DFT results

compound & case & method & remark & result \\
\hline
OH/H-terminated AlN(10-10) (one OH on each top-layer Al, one H on each top-layer N) & surface O atom (bonded to Al, and to Hf of the adsorbate; accepting an H bond from N; level with the adsorbate-free surface's top heavy atom) beside the adsorbed product of the step O-H* + Hf(NMe2)4 → O-Hf(NMe2)3* + HNMe2, 1.08 nm⁻² coverage & r2SCAN+rVV10 & the surface is metastable, as it has a lower form; the product may have lower forms & bond length d(O-Al) 1.71 Å; bond length between surface O and adsorbate Hf 1.98 Å; H···A hydrogen-bond length (accepted from N) 2.22 Å \\
bare RuAl(110) & O atom (bonded to Al and 2 Ru of the surface; one of 3 alike) of reacted O3 (split into 3 × O (on Al and Ru)), coverage 1.00 per nm² & r2SCAN+rVV10 & other products may be lower & O–Al bond length to the surface 1.78 Å; closest O–Ru contact distance to the surface 2.01 Å; O-Ru bond length to surface (max) 2.04 Å; height h above the top non-H atom of the adsorbate-free slab 1.1 Å \\
α-cristobalite SiO2(101) with 4.9 single silanols per nm² & O atom (in C2H8AlHfO3; bonded to Al and Hf; accepting an H bond from O) of the adsorbed product of the step Hf-O-H* + AlMe3 → Hf-O-AlMe2* + CH4 (earlier: HfCl4 binds at O-H and loses Cl as HCl, then H2O replaces the grafted group's Cl with OH, releasing HCl (three times)), coverage 0.61 per nm² & r2SCAN+rVV10 & the product may have lower forms & bond length d(O-Al) 1.80 Å; bond length d(O-Hf) 1.95 Å; H···A hydrogen-bond length (accepted from O) 1.68 Å; height h above the top non-H atom of the adsorbate-free slab 1.3 Å \\
hydroxylated (0001) surface of α-Al$_2$O$_3$ with a bridging OH density of 15.3 nm⁻² & surface O atom (bonded to Al, and to Ti of the adsorbate; accepting an H bond from O; 0.2 Å above the adsorbate-free surface's top heavy atom) beside the adsorbed product of the step O-H* + O-TiCl3* → (O)2TiCl2* + HCl (earlier: TiCl4 binds at O-H and loses Cl as HCl), 0.73 nm⁻² coverage & r2SCAN+rVV10 & the product may have lower forms & bond length d(O-Al) 1.84 Å; bond length between surface O and adsorbate Ti 1.74 Å; H···A hydrogen-bond length (accepted from O) 2.13 Å \\